Calculated properties

Mercury incorporated on the aluminum sublattice in L12 Al₃Ti (1 in 24) was studied in r2SCAN, where its ΔE_sub equals 0.58 eV. Within HSE06, bismuth incorporated on the palladium sublattice (9-fold site) in Pd₃S in No. 63 (1 in 24) is found to have a ΔE_sub of 0.90 eV. Within SevenNet-l3i5 (machine-learned potential), lead incorporated on the indium sublattice in ZnGaInO₄ in No. 160 (1 in 4) is found to have a ΔE_sub of 2.21 eV. Within r²SCAN+SOC, Ga substituting for Zn in Ca2Ag5Zn2 in P4/mmm (1 in 8) (remark: doubtful: it includes the strain energy of another functional's geometry) is found to have a ΔE_sub of -0.25 eV. Within PET-OMat-S (machine-learned potential), Al substituting for Nb in NbO in Pm-3m (1 in 12) is found to have a ΔE_sub of 0.51 eV. Within BEEF-vdW, Cu substituting for Cd (site 5 of 7) in Cd7Se6Te in R3m (1 in 21) (remark: doubtful: it includes the strain energy of another functional's geometry) is found to have a ΔE_sub of 1.53 eV. Within r²SCAN+rVV10, potassium incorporated on the barium sublattice (site 2 of 2) in Fe₂ZrBa₃O₉ in No. 164 (1 in 9) (remark: doubtful: the cells may differ in a second way, such as a distortion that only some of them made, so their differences needn't come from the stated change) is found to have a ΔE_sub of 4.11 eV. Within r²SCAN+rVV10, Ga substituting for Al (site 1 of 3) in Ca2Pt3CuAl4 in C222 (1 in 12) is found to have a ΔE_sub of 0.35 eV. Within r²SCAN+D3(BJ)-ATM, germanium incorporated on the aluminum sublattice in AlCd₂AgS₄ in No. 121 (1 in 4) is found to have a ΔE_sub of 3.36 eV. Cd substituting for Ga (site 3 of 5) in Rh3Ga5 in P-1 (1 in 20) was studied in r2SCAN, where its ΔE_sub equals 1.06 eV. Within HSE06, ruthenium incorporated on the vanadium sublattice in C15 V₂Ta in No. 227 (1 in 16) is found to have a ΔE_sub of -2.55 eV. O substituting for N (next to 1 Hf and 5 Zr) in Hf3Zr2N5 in I4/mmm (1 in 25) was studied in r²SCAN+D3(BJ) (remark: doubtful: it includes the strain energy of another functional's geometry), where its ΔE_sub equals -1.29 eV. Within PBEsol, tin incorporated on the silicon sublattice (site 2 of 4) in ordered Ge₀.₆Si₀.₄ in No. 44 (1 in 20) is found to have a ΔE_sub of 0.26 eV. S substituting for O in ferroelectric LiTaO3 in R3c (1 in 24) was studied in r²SCAN+D3(BJ)-ATM (remark: doubtful: the cell isn't fully relaxed), where its ΔE_sub equals 4.47 eV. Within PBEsol, arsenic incorporated on the germanium sublattice in Mg₆SrGe₂ in No. 123 (1 in 8) is found to have a ΔE_sub of -0.55 eV. Within PET-OMat-S (machine-learned potential), In substituting for Zn in Cu2ZnSnSe3Te in Cm (1 in 4) is found to have a ΔE_sub of 0.45 eV. Beryllium incorporated on the chromium sublattice in GaCr₂C MAX phase (1 in 16) was studied in MACE-MPA-0 (machine-learned potential), where its ΔE_sub equals 1.01 eV. Aluminum incorporated on the silicon sublattice (site 4 of 6) in Si₆Ge₅Sn in No. 6 (1 in 24) was studied in r2SCAN, where its ΔE_sub equals 0.56 eV. Within MACE-MPA-0 (machine-learned potential), Re substituting for Bi in Bi2Ge3O9 in P63/m (1 in 4) is found to have a ΔE_sub of 3.35 eV. Within HSE06, osmium incorporated on the ruthenium sublattice in RuCaO₄ in No. 141 (1 in 8) (remark: doubtful: two programs disagree under PBEsol) is found to have a ΔE_sub of -0.24 eV. Iron incorporated on the platinum sublattice (13-fold site) in AlPt₆Mg₅ in No. 71 (1 in 12) was studied in LDA (remark: doubtful: it includes the strain energy of another functional's geometry), where its ΔE_sub equals 2.46 eV. Within r²SCAN+D3(BJ), iodine incorporated on the bromine sublattice in WCl₃Br in No. 12 (1 in 6) (remark: doubtful: it includes the strain energy of another functional's geometry) is found to have a ΔE_sub of 0.54 eV. Within r2SCAN, chromium incorporated on the molybdenum sublattice (site 1 of 2) in Mo₃W₄Ta in No. 47 (1 in 12) is found to have a ΔE_sub of 0.67 eV. Within HSE06, Mg substituting for Na in NaTlO2 in I41/amd (1 in 8) (remark: doubtful: it includes the strain energy of another functional's geometry) is found to have a ΔE_sub of -1.46 eV.